Computed values

cubic perovskite potassium trifluorozincate | hybrid DFT (HSE06) | lattice constant a: 4.079 Å [expt.: a = 4.06 Å (E2_1 (perovskite type))]